DFT results

formula	system	functional	remark	result
second transition state in the aqueous cleavage of the Si-Si bond of SiH3-SiH3 (a cluster model of silicon) by NH3	3 further explicit waters, etchant at 1 mol/L, direct path with no adduct; at this point: 2 H transfers	ωB97M-V/SMD//B3LYP-D4	-	intrinsic atomic orbital charge on the central Si 0.94 e; intrinsic atomic orbital charge on the leaving Si 0.01 e
silver at the coincidence-lattice interface between the (001) faces of Mo and TiN	solute occupying the most open Mo site, one per 0.79 nm², surface cells matched 8:9, rotated by 45°, TiN strained -0.7% and -0.7%	r²SCAN	not checked against measurements; an idealized interface, with no sites tried inside the TiN	segregation energy from a substitutional site in bulk Mo (negative if bound) -0.68 eV